Simulation summary

Within r²SCAN+rVV10, the perovskite polymorph of GdScO3 ((111) film at 0% biaxial strain, space group P21/c) (remark: not checked against measurements; functionals give different space groups) is found to have a mean bond length of Gd of 2.367 Å, a shortest bond of Gd of 2.264 Å, an effective coordination number of Gd of 6, a largest displacement of Gd from its ideal site of 0.34 Å, a mean bond length of Sc of 2.100 Å and a shortest bond of Sc of 2.094 Å.

HfO2 in the tetragonal P42/nmc structure with Gd replacing 12.5% of the cations, charge-balanced by vacancies on 3.12% of the O sites (clamped to the polar phase's (001) plane at -2% biaxial strain, in its own lowest orientation, one quasi-random Hf28Gd4O62 cell) was studied in r²SCAN+rVV10 (remark: the tetragonal cell is distorted, and is tetragonal only on average), where its mean bond length of Gd equals 2.349 Å.